DFT results

ZnInGaO4 (indium gallium zinc oxide) in No. 160, Co replacing Zn (CoZn), ordered approximant, 1e20 defects/cc, each with charge +1 and 4 unpaired e⁻, excl. free-carrier scattering, directional avg. by r²SCAN + T-matrix and Boltzmann transport (remark: this method missed its lab check on dopants that give free carriers; the defect's scattering is probably a little low; leaves out scattering by the defect's spin or reorientation; the change in the bonds probably reaches beyond the atoms calculated; the real, disordered material conducts heat much less well; probably a little high, from the phonon mesh) -> relative decrease in lattice thermal conductivity κ_L at 300 K 6.8 %, defect contribution to the thermal resistivity at 300 K 3.0 m K/kW
amorphous mixed oxide of indium, gallium and zinc in the atomic proportions 1:3:2, Zn atom (bonded to 4 O at 1.91 to 2.12 Å), non-defective cell, melt-quench realization 6 by HSE06 on r²SCAN geometries (remark: such values missed their lab check; a learned potential made the glass) -> ⁶⁷Zn quadrupolar coupling constant C_Q 23.2 MHz
α-cristobalite SiO2(101) surface with 4.9 single silanol groups per nm², band of the bend of OH bonded to Hf and Si (one mode per cell) at the reacting site before the step O-HfCl3* + H2 → O-HfHCl2* + HCl (earlier: HfCl4 binds at O-H and loses Cl as HCl), cell covering 1.6 square nanometres by HSE06-D3(BJ) (remark: not checked against measurements) -> out-of-plane IR intensity per cell 140 km/mol
alpha-aluminum oxide in No. 167, Zn-Cl pair (ZnAl–ClO), charge-state-specific ground-state geometry by hybrid DFT (HSE06) (remark: the supercell may bias an open shell's anisotropy; not checked against measurements) -> dE_f/dε_∥ ((001) biaxial strain, tension positive, charge state +1, E_F = E_VBM) -370 meV/%, strain derivative of the defect formation energy for uniaxial stress along [100] (tensile strain positive), charge state +1, E_F at the VBM, minimum over defect orientations -142 meV/%, upper limit over orientations of the formation energy vs. tensile strain slope, uniaxial stress along [100], charge +1, Fermi energy at the valence band edge -116 meV/%
free-standing Hf0.5Zr0.5O2 slab (parent phase: tetragonal P42/nmc, orientation: (100), cation layers: 8), cations ordered in alternating Hf and Zr planes, 3 NH3 added to each face of the 37 Å² surface cell, Miller indices for a 3.6 × 3.6 × 5.2 Å cell by PBEsol on r²SCAN+rVV10 geometries (remark: not checked against measurements; some molecules are loosely bound and turn easily; sensitive to the arrangement of H) -> abs(E_vac(top face) − E_vac(bottom face)) 0.00 eV
baddeleyite-type hafnia, vacancy-Ca pair (VO–CaHf), 3-fold Hf-coordinated O site, mean distance 2.08 Å, total magnetic moment 0 μB for q = +2 and 1 μB for q = +1, metastable configuration for q = +1 by DFT (r2SCAN) (remark: one charge is never the lowest (negative U); the carrier changes its orbital on the way; one vibration describes it poorly; the host also self-traps holes; such barriers missed their lab check, and real ones can be far lower) -> classical activation energy for hole capture at charge +1, from the CC diagram 0.85 eV
bare NiO(100), etch step CF3I(g) → CF3 (near the surface, with no covalent bond to it) + I (on 2 Ni) (CF3I breaking its C-I bond), 1.38 nm² cell by transition-state theory on rev-vdW-DF2//r²SCAN+rVV10 (remark: not checked against measurements; a structure isn't fully relaxed; its electronic state is in doubt; no Hubbard U) -> log10(rate/s⁻¹) per free site, from the gas at 1 Torr and 25 °C -2.9, log10(rate/s⁻¹) per free site, from the gas at 1 Torr and 250 °C -0.8, log10(rate/s⁻¹) per free site, from the gas at 1 Torr and 600 °C 0.5, lg(k/s⁻¹) at 25 °C, reactant already adsorbed 0.6, lg(k/s⁻¹) at 250 °C, reactant already adsorbed 6.1, lg(k/s⁻¹) at 600 °C, reactant already adsorbed 9.0
4H-silicon carbide, vanadium replacing Si neighboring Cl replacing C, 4H polytype, charge 0, spin 1, on the quasi-cubic site of C and the quasi-cubic site of Si, about Cs symmetry, nucleus: Cl with 2 Si at 2.23 to 2.24 Å and 1 V at 2.35 Å, part of the defect, 2.35 Å from the atom with the most spin by DD-PBE0 on HSE06 geometries (remark: the isotropic part lacks core polarization) -> isotropic part of the ³⁵Cl hyperfine interaction -1.86 MHz, ³⁵Cl dipolar hyperfine constant T (A∥ = a_iso + 2T) -0.97 MHz
zinc-blende BP in F-43m, Li on B's site by r²SCAN with HSE06 band edges -> highest thermodynamically stable charge state 1 e, lower limit of the stable charge states -2 e
hydroxylated wurtzite ZnO(0001), with 5.6 bridging OH per nm², surface Zn atom (bonded to 4 O, and to F of the adsorbate; 1.0 Å below the adsorbate-free surface's top heavy atom) beside reacted NF3 (split into NO (with O from the slab, on O) and 3 × F (on Zn)), coverage 0.92 per nm² by PBEsol ΔSCF on r²SCAN+rVV10 geometries (remark: its lab check passed, but had no case like this; the slab has an unscreened polarization field; the slab's own field lowers the top's lines by roughly 0.2 eV against the substrate's; other products may be lower) -> Zn 2p3/2 binding energy shift relative to the substrate peak -0.07 eV
rhombohedral LAO in No. 167, Co replacing Al (CoAl), overall spin moment 1 μB when the defect charge is +1, 0 μB when it is 0 by DFT (r2SCAN) (remark: this method missed its lab check) -> charge-state transition level (1+/0) referenced to the VBM 0.68 eV, charge-state transition level (1+/0) under the CBM 3.71 eV
amorphous mixed oxide of indium, gallium and zinc in the atomic proportions 5:1:6, O atom (bonded to 1 In, 1 Ga and 2 Zn; 3.65 Å from the defect) at interstitial H (charge +1; as a hydroxyl; nearest metals Zn at 2.4 Å, In at 2.5 Å, In at 2.6 Å, In at 2.7 Å and In at 3.0 Å) by DFT (r2SCAN) (remark: not checked against measurements; a learned potential made the glass; the structure isn't a minimum in HSE06; without the cell's charged background, about 0.2 eV higher per unit of positive charge; with the core hole its sign may differ) -> initial-state O 1s core-level binding energy shift relative to the O average in the defect-free film 0.05 eV, O 1s binding energy shift in the initial-state approximation, relative to the same atom without the defect 0.21 eV
orthorhombic (Pca2_1) Hf0.5Zr0.5O2(001) ferroelectric capacitor with Mo(110) electrodes at zero bias, 8 cation planes thick, ordered alloy, bcc Mo strained to fit the film, abrupt single-domain model, polarization counted from cubic fluorite, with Hf in place of all the outermost cations at its top interface, polarized away from the top interface, at the interface that the polarization points toward by r²SCAN+rVV10 (remark: not checked against measurements) -> areal density of Zr(film)–Mo(electrode) contacts 13.9 per nm², closest Zr(film)···Mo(electrode) contact 2.81 Å, average Zr(film)–Mo(electrode) contact distance 3.19 Å
As dangling bond with one As, one Ga and one In back-bond near the Al2O3/As-terminated In0.5Ga0.5As(001) interface, 1.4 Å into the In0.5Ga0.5As from interface 2, the lower As-terminated (001) face of In0.5Ga0.5As against Al2O3, total charge 0, reaction: among the atoms of As-H + HF, a step that breaks As-H, As-H and Al-F and forms As-F and H-H by HISS + transition-state theory with a kT/h prefactor (remark: one path at one site in one model; a more direct path may be much lower; an end point may not be fully relaxed; more than one step, with one saddle converged; not checked against measurements) -> common logarithm of the forward rate coefficient in s⁻¹, with zero-point correction, at 125 °C -19.3, common logarithm of the forward rate coefficient in s⁻¹, with zero-point correction, at 400 °C -5.9
gaseous CoCp(NMe3)⁻, in loosely held pieces, anion of: (cyclopentadienyl)(trimethylamine)cobalt by ωB97M-V//ωB97X-D3(BJ) (remark: the ion is at best metastable) -> ground-state multiplicity 4
monoclinic ZrO2 in P21/c, Ge on Zr's site next to N on O's site, in its lowest form at each charge by DD-r²SCAN (remark: its two charges lie on unlike sites or axes; not checked against measurements) -> charge-state transition level (1+/1−) referenced to the VBM 2.54 eV, rate of change with pressure of E_T − E_V for the (+1/-1) level 12 meV/GPa, shift per unit pressure of the (+1/-1) trap depth measured from the conduction band edge, E_C − E_T -10 meV/GPa